compound; symmetry; case; functional; remark; result
InAlO3; R32, rhombohedral; -; DFT-PBEsol; doubtful; hole eff. mass (directional harmonic avg.) 1.722 m0
RuSeTe(100) surface; Pmn21, orthorhombic; 3.9 Å thick film; DFT-r2SCAN; doubtful: it includes the strain energy of another functional's geometry; surface energy per unit area 0.91 J m⁻²
YSi2TaO8; I-4, tetragonal; -; PBE0@PBE; -; "calculated max. energy gap near E_F 6.062 eV; calculated occupied-unoccupied gap 6.062 eV"
Na4Ag4Se2TeS; I4mm, tetragonal; -; DFT (LDA); -; "Hill-averaged shear modulus G_H 17.96 GPa; Hill-averaged Young's modulus 47.55 GPa; Γ-point frequency of the computational cell's topmost phonon branch 208.6 cm-1; formation energy referenced to the P4mm phases of Na2Ag2SeTe and Na2Ag2SeS 6.663 meV/atom"
HgMgSe2; P63mc; Sb substituting for Se (next to 1 Hg and 3 Mg), 1 in 16; DFT-r2SCAN; -; ΔE_sub 2.93 eV
Co3V2Si4; P-3m1, trigonal; neutral native silicon interstitial, 36-atom supercell; DFT-PBEsol; -; DOS within ~0.4 eV of E_F 0.492 states/eV per atom
WMo2S6; Cm; sheet, 1 layer; PBE+D3(BJ); -; VBM depth below vacuum 5.82 eV
orthorhombic copper monotelluride; -; neutral vacancy on the copper sublattice, 32-atom supercell; r²SCAN+D3(BJ); -; DOS within ~0.4 eV of E_F 0.406 states/eV per atom
LuReNiAl(110) surface; F-43m, cubic; 4.4 Å thick film; PBE+rVV10L; -; work function 3.16 eV
GaAlN2; P3m1; C substituting for N (next to 1 Al and 3 Ga), 1 in 18; B3LYP; -; "calculated max. energy gap near E_F 3.298 eV; calculated occupied-unoccupied gap 0.000 eV; net magnetic moment of the simulation cell (spin only) 1 μB; largest local spin magnetic moment μ_spin 0.262 μB"
Al2NP; P3m1, trigonal; -; BLYP; doubtful; "c44 56.54 GPa; isotropic Poisson ratio (VRH) 0.247; estimated Vickers hardness (empirical correlation) 8.958 GPa; v_L (polycrystal) 8.305 km/s; polycrystalline transverse sound velocity 4.815 km/s; θ_D from the mean sound velocity 630.7 K"
RhCu2(001) surface; I4/mmm, tetragonal; 16.4 Å thick film; DFT-PBEsol; -; DOS within ~0.2 eV of E_F 1.074 states/eV per atom